Simulation summary

CdAl₄Sb₄Se (R3m, rhombohedral) by TASK → hole eff. mass (directional harmonic avg.) 0.274 m₀
UPd5Al2 (I4/mmm) by DFT-LDA → average volume per atom 15.2 Å³/atom
Mn₆NO (R3̄, rhombohedral) by SevenNet-l3i5 (machine-learned potential) (remark: not the ground state) → c44 130.4 GPa, Poisson's ratio ν_H in the Hill approximation 0.234, polycrystalline longitudinal elastic wave velocity v_l 6.822 km/s, transverse acoustic velocity v_T in polycrystalline form 4.022 km/s, Θ_D (elastic) 584.7 K
AlCu₅ (P2/m, monoclinic) by HSE06 hybrid DFT → DOS near E_F (about ±0.2 eV) 0.204 states/eV per atom